Simulation summary

formula	space group	system	functional	remark	result
Cr2In	I4/mmm	-	DFT (PBEsol)	-	E_f 0.27 eV/atom
MoPd	Pmma	-	HSE06 hybrid DFT	-	E_f 0.00 eV/atom
K2SnCl2I4	C2/m	-	PBE0	without LO-TO splitting	highest Γ-point phonon frequency 274 1/cm
KLaIn2Br6	R3	using the KYIn2Br6 cell parameters	r2SCAN meta-GGA	without LO-TO splitting	highest Γ-point phonon frequency 160 1/cm
niobium monophosphide (NbP)	Cmcm	-	DFT (PBEsol)	-	electronic density of states near the Fermi level (within about 0.2 eV) 0.548 states/eV per atom; average band velocity magnitude at E_F 4.209 10⁵ m/s
Nb8NiRu3	C2/m	-	r2SCAN meta-GGA	-	calculated E_g 0.00 eV
Be2Cd3STe4	Imm2	P = 6 GPa	MACE-MPA-0+D3(BJ) (machine-learned potential)	-	volume per atom 24.4 Å³ per atom
barium carbonate (BaCO3)	R3m	-1% equibiaxial strain in (0001)	r²SCAN+rVV10	doubtful: it relaxed to a cell whose proportions differ from the given one's by over 8%	calculated E_g 5.21 eV